Calculated properties

UCd2PbO6 (R-3); r²SCAN; r2SCAN gap without the coupling 1.69 eV
In2CdGeN4 (I-42m); r²SCAN; r2SCAN gap without the coupling 0.45 eV
PaScSe4 (C2/m); r²SCAN; r2SCAN gap without the coupling 1.15 eV
UPb2O5 (C2/c); r²SCAN; r2SCAN gap without the coupling 1.84 eV
C9H12N4O (P2_1); r²SCAN; r2SCAN gap without the coupling 3.73 eV
C10H20ClNO3 (Cc); r²SCAN; r2SCAN gap without the coupling 5.55 eV
GeSbF5 (P1); r²SCAN; r2SCAN gap without the coupling 4.84 eV
germanium(II) selenide (GeSe) (I4/m); r²SCAN; r2SCAN gap without the coupling 0.99 eV; vs measured: GeSe (orthorhombic distorted rocksalt, Pnma): band gap 1.1 eV
C9H12O8Zn (P-1); r²SCAN; r2SCAN gap without the coupling 2.86 eV
β-K2SO4-type dirubidium molybdate; r²SCAN; r2SCAN gap without the coupling 5.04 eV
BiLaCaTe (R3m); r²SCAN; r2SCAN gap without the coupling 0.55 eV
Ga3PTe3 (Cm); r²SCAN; r2SCAN gap without the coupling 0.06 eV
C14H14N2O (P-1); r²SCAN; r2SCAN gap without the coupling 2.22 eV
C12H16Cl2O2 (P2_1/c); r²SCAN; r2SCAN gap without the coupling 3.64 eV
KTl2MgF5 (Immm); r²SCAN; r2SCAN gap without the coupling 3.89 eV
langasite-type NbAl3Ca3Si2O14; r²SCAN; r2SCAN gap without the coupling 4.47 eV
SnAuLa (F-43m); r²SCAN; r2SCAN gap without the coupling 0.26 eV
PaTlRb2F8 (I-4m2); r²SCAN; r2SCAN gap without the coupling 3.82 eV
lanthanum sulphate (La2(SO4)3) (C2/c); r²SCAN; r2SCAN gap without the coupling 5.14 eV
K5InO4 (Pmmn); r²SCAN; r2SCAN gap without the coupling 2.30 eV
Ta3TeBr4Cl3 (P3m1); r²SCAN; r2SCAN gap without the coupling 0.96 eV
K5SbO5 (C2); r²SCAN; r2SCAN gap without the coupling 1.85 eV
ZrTl2I2Cl4 (C2/m); r²SCAN; r2SCAN gap without the coupling 2.66 eV
CePO4Cl (C2/m); r²SCAN; r2SCAN gap without the coupling 1.20 eV